4H-SiC in P6₃mc, hexagonal, Ti-on-Si substitution paired with a F-on-C substitution, 4H polytype, charge 0, spin 1/2, on the hexagonal site of Si and the quasi-cubic site of C, about Cs symmetry, nucleus: C with 4 Si at 1.85 to 1.89 Å, 3.53 Å from the atom with the most spin, mean of 2 alike by PBEsol on HSE06 geometries -> isotropic ¹³C hyperfine coupling a 10.5 MHz, axial ¹³C hyperfine coupling b (A∥ = a + 2b) 2.01 MHz, net spin on the atom (in its Voronoi cell) 0.019 electrons
diamond (C), Sn on a lattice site paired with B on a lattice site, charge 0, spin 1/2, about C3v symmetry, nucleus: C with 4 C at 1.51 to 1.56 Å, 4.37 Å from the atom with the most spin, mean of 3 alike by HSE06 -> isotropic ¹³C hyperfine coupling a 3.98 MHz, axial ¹³C hyperfine coupling b (A∥ = a + 2b) 1.56 MHz, net spin on the atom (in its Voronoi cell) 0.011 electrons, net s spin on the atom (in its PAW sphere) 0.001 electrons, net p spin on the atom (in its PAW sphere) 0.006 electrons